Calculated properties

SCAN run on Ag2PdSe in Cmcm finished: computed E_gap = 0.00 eV
PBEsol+SOC run on neptunium triiodide, atomically thin sheet finished: computed E_gap = 0.19 eV